At the transition-state theory on RPBE level, a single Cr adatom on θ-TaN(0001), with a full layer of NH in the places of the next N (remark: the same calculation in r2SCAN+rVV10 missed its lab check on barriers; the saddle is unconfirmed; an idealized termination; the prefactor is assumed, and may be tenfold off) shows a hopping rate per path in the easiest direction at 25 °C of 4.2e-07 s⁻¹, a hopping rate per path in the easiest direction at 100 °C of 0.0038 s⁻¹, a hopping rate per path in the easiest direction at 250 °C of 130 s⁻¹ and a hopping rate per path in the easiest direction at 400 °C of 45000 s⁻¹. According to r2SCAN meta-GGA, an In atom (bonded to 6 O; 3.91 Å from the defect) at an O vacancy holding one H (charge -1; as H on metal; the missing O was bonded to 2 In, 1 Ga and 1 Zn; nearest metals In at 1.7 Å, Ga at 1.8 Å, Zn at 2.3 Å, In at 2.5 Å and Zn at 3.8 Å) in a-InGaZnO (In:Ga:Zn = 4:1:1) (remark: not checked against measurements; a learned potential made the glass; metals trap two of the electrons, and in HSE06 such forms are almost never as stable as charge +1; without the cell's charged background, about 0.2 eV higher per unit of positive charge; with the core hole its sign may differ) has an In 1s binding energy shift in the initial-state approximation, relative to the In mean in the pristine film of 0.08 eV and an initial-state chemical shift of the In 1s XPS binding energy from the same atom's defect-free value of 0.02 eV. According to HSE06 hybrid DFT, Nb on Y's site in YAl3N4 (Cm) (an ordered alloy) has a zero-phonon energy for hole capture at a centre of charge +1 of 2.61 eV, an E_rel (h⁺ capture at q = +1) of 0.72 eV, a mean phonon energy ħω for hole capture at q = +1 of 88 meV, a lower-bound estimate of the Huang–Rhys parameter S for hole trapping in charge state +1 of 8.1, a classical nonradiative hole-trapping barrier (defect charge +1 before capture) of 1.24 eV and a luminescence peak if a centre of charge +1 captures a hole radiatively of 1.89 eV. At the rev-vdW-DF2 level, the reaction Ir(acac)(CO)2* → Ir(CO)2* + acac* on Ir(111) precovered with 7.4 O per nm² (1.61 nm² cell, acac: acetylacetonate) (remark: this method missed its lab check on clean surfaces' barriers; the barrier may be far too high, as the path may not begin at the reactant's lowest pose; DFT didn't follow the whole path) shows an Ea from the adsorbed reactant of 1.59 eV, a transition-state energy relative to the gas-phase reactant of -0.26 eV and a coverage-induced shift of the transition-state energy from its clean-surface value, both relative to the gas phase of 1.57 eV. At the PBEsol on HSE06 geometries level, the Cd–Cd complex (Cd_Ga–Cd_Ga) in wurtzite GaN (charge +1, spin 3/2, about C1 symmetry, nucleus: Ga with 4 N at 1.90 to 1.96 Å, 4.09 Å from the atom with the most spin) shows a nuclear quadrupole coupling constant (NQCC) of gallium-69 of 12.2 MHz and a Voronoi atomic spin population ρ of 0.003 electrons. According to ωB97X-D3(BJ), the reactant complex of the gas-phase reaction Hf(N(CH3)2)3Cp + cyclo[NHSiH2NHSiH2] → Hf(NHSiH2NHSiH2(cyclo[CHCHCHCHCH]))(N(CH3)2)3 (singlet; second reactant: a molecular model of a silazane ring of two Si; surface modeled: silicon nitride) has a Si-C internuclear distance for the bond formed in going from reactants to products of 3.32 Å and a Mayer bond order (MBO) of the Si–C bond created during the reaction of 0.00. At the HSE06 on r2SCAN geometries level, an O atom (bonded to 3 In and 1 Ga; 3.71 Å from the defect) at an O vacancy holding one H (charge -1; as H on metal; the missing O was bonded to 2 In and 1 Ga; nearest metals In at 1.6 Å, Ga at 1.8 Å, In at 2.2 Å, In at 3.5 Å and In at 3.5 Å) in amorphous In-Ga oxide (In:Ga = 2:1) (remark: such values missed their lab check; a learned potential made the glass; it may ionize in a larger cell; metals trap two of the electrons, and in HSE06 such forms are almost never as stable as charge +1) shows a ¹⁷O C_Q of 1.92 MHz. According to HSE06 hybrid DFT, substitutional P on the In site (P_In) in cubic ordered In0.25Al0.75As (No. 215) (alloy with ordered site occupancies) has a (+2/+1) charge transition level above the VBM of 0.87 eV, a (+2/+1) charge transition level below the CBM of 1.28 eV, a (+1/0) charge transition level above the VBM of 1.24 eV, a (+1/0) charge transition level below the CBM of 0.91 eV, a (0/-1) charge transition level above the VBM of 1.81 eV and a (0/-1) charge transition level below the CBM of 0.34 eV. At the r2SCAN+rVV10 level, tBuNH2 adsorbed on Si(111), with one H on each top Si atom (adsorbed as the whole molecule, 0.87 per square nanometre) (remark: not checked against measurements) shows an E_ads (negative for stable adsorption) of -0.25 eV. According to r2SCAN with semicore states, an O atom (bonded to 2 In, 1 Ga and 1 Zn at 1.87 to 2.18 Å) in a-InGaZnO (In:Ga:Zn = 10:1:1) (quenched structure 5, no defects) (remark: such values missed their lab check; a learned potential made the glass) has a ¹⁷O C_Q of 3.14 MHz. At the r2SCAN meta-GGA level, an O atom (bonded to 3 Ga; 3.66 Å from the defect) at an O vacancy holding two H (charge 0; as two H on metals; the missing O was bonded to 3 Ga; nearest metals Ga at 1.7 Å, Ga at 1.9 Å, Ga at 2.1 Å, Zn at 2.9 Å and Ga at 3.0 Å) in amorphous ternary oxide containing gallium and zinc in a mole ratio of 5 to 1 (remark: not checked against measurements; a learned potential made the glass; with the core hole its sign may differ) shows an O 1s binding energy shift in the initial-state approximation, relative to the O mean in the pristine film of 0.05 eV and an initial-state chemical shift of the O 1s XPS binding energy from the same atom's defect-free value of -0.23 eV. At the HSE06 ΔSCF on r2SCAN+rVV10 geometries level, an F atom (bonded to B) of intact adsorbed BF3 on clean monoclinic HfO2(-111) surface (at a coverage of 0.76/nm²) (remark: its lab check passed, but had no case like this) shows an EB(F 1s) (adsorbate-free surface E_vac = 0, calibrated to one experimental line) of 691.25 eV. According to HSE06 hybrid DFT, the S–F complex (S_Ge–F_i) in diamond-cubic Ge (total spin moment of 1 μB in the 0 charge state and 0 μB in the -1 charge state) (remark: one charge is never the lowest (negative U); it has rearranged away from the named sites; one vibration describes it poorly; from an extrapolated curve; such barriers missed their lab check, and real ones can be far lower) has a Marcus barrier for electron capture in charge state 0 of 0.03 eV, a classical hole capture barrier at charge -1 from the configuration coordinate diagram of 0.03 eV and a hole capture barrier from Marcus theory (initial charge state -1) of 0.01 eV. At the r2SCAN on HSE06 geometries level, the C–Ti complex (C_Si–Ti_Si) in beta-Si3N4 (No. 176) (charge -1, spin 1/2, about Cs symmetry, nucleus: N with 2 Si at 1.67 to 1.68 Å and 1 Ti at 1.93 Å, 1.93 Å from the atom with the most spin, mean of 2 alike) shows a CQ(¹⁴N) of 1.27 MHz and a Voronoi atomic spin population ρ of 0.005 electrons. According to RPBE//rev-vdW-DF2, the reaction CH3CH2I* → CH2CH2I* + H* on Rh(111) precovered with 6.0 Cl per nm² (1.01 nm² cell) (remark: any barrier to entering the layer is left out) has a transition-state energy relative to the gas-phase reactant of 1.72 eV. At the r2SCAN+rVV10 level, a near-interface Si dangling-bond defect backed by one Si and two O in SiO2 on Si(110) (1.4 Å into the amorphous SiO2 from interface 1, total charge 0, reaction: among the atoms of Si• + H2S, a step that breaks S-H and forms Si-H) (remark: one path at one site in one model; a more direct path may be much lower; the products have a lower arrangement; not checked against measurements) shows a backward barrier of 0.37 eV. At the DD-PBE0 on HSE06 geometries level, the Ca–Sn complex (Ca_Ga–Sn_Ga) in β-Ga2O3 (No. 12) (charge +1, spin 1/2, on the Ga site with 6 O at a mean 2.00 Å and the Ga site with 6 O at a mean 2.00 Å, about C1 symmetry, nucleus: Ca with 6 O at 2.12 to 2.32 Å, part of the defect, 2.3 Å from the atom with the most spin) (remark: the isotropic part lacks core polarization) shows an isotropic hyperfine coupling constant a_iso of ⁴³Ca of 2.04 MHz and an anisotropic ⁴³Ca hyperfine constant b (A∥ = a + 2b) of -0.54 MHz. At the DFT-LDA level, orthorhombic Pca2₁ ZrO2 ((101) film at -2% in-plane biaxial strain, single-domain switching, cross-plane oxygen motion through Pbcm) (remark: the same calculation in r2SCAN+rVV10 missed its lab check; real films switch at far lower fields) shows an intrinsic Ec from the steepest slope of the path (forward) of 12.5 MV/cm and an intrinsic coercive field for backward switching, from the steepest slope of the energy path of 12.6 MV/cm. At the r2SCAN meta-GGA level, F on O's site in amorphous In-Ga-Zn oxide (In:Ga:Zn = 3:1:1) (charge +1, as a fluoride ion, with F bonded to In at 2.25 Å, In at 2.26 Å, In at 2.29 Å, In at 2.50 Å) (remark: a learned potential made the glass) shows a harmonic wavenumber of the highest localised defect vibration (host immobilised) of 340 cm⁻¹ and a Bader partial charge on that fluorine of -0.81 e. According to RPBE, one adsorbed Si atom on an Re(0001) substrate (remark: not checked against measurements) has an energy of adsorption from the free atom (negative for stable adsorption) of -4.788 eV. According to HSE06 hybrid DFT, the B–Ti complex (B_Mg–Ti_Mg) in rock-salt MgO (charge 0, spin 3/2, about C1 symmetry, nucleus: O with 1 B at 1.54 Å and 5 Mg at 2.08 to 2.33 Å, 4.44 Å from the atom with the most spin) (remark: a state with opposed spins is lower; the ground state is unsure) has a p-orbital spin population in the atom's PAW sphere of 0.021 electrons. At the rev-vdW-DF2 level, the reaction SiH3CH3* → CH3* + SiH3* on Si-terminated MnP-type RhSi(011) (axes b < a < c) precovered with 8.8 Cl per nm² (A = 1.58 nm²) (remark: the saddle has no imaginary mode on a rigid slab) shows a length of the breaking C-Si bond in the transition state of 2.10 Å, a net charge on the adsorbate at the saddle point (Bader partitioning) of 0.20 e and a zero-point vibrational energy correction to the forward reaction barrier of -0.02 eV. At the r2SCAN meta-GGA level, an O vacancy with 2 N in place of 2 O beside it near the interface of monoclinic HfO2(001) on amorphous SiO2 (interface 1, 0.7 Å deep in the monoclinic HfO2) (remark: one site in one model; a metastable level in HSE06; a nearby site is lower; a lower state of another sort isn't counted; the same calculation in HSE06 missed its lab check) shows a thermodynamic transition level ε(+3/+2) referenced to the valence band maximum of monoclinic HfO2 of 0.41 eV and a thermodynamic transition level ε(+2/+1) referenced to the valence band maximum of monoclinic HfO2 of 1.30 eV. At the DD-RSH-CAM level, Ti on Li's site in ferroelectric LiNbO3 (R3c) (remark: less sure for a partly filled d or f shell; a charge may not be stable; this method missed its lab check) shows a (+2/+1) charge transition level below the CBM of 0.96 eV and a (+1/0) charge transition level below the CBM of 0.96 eV.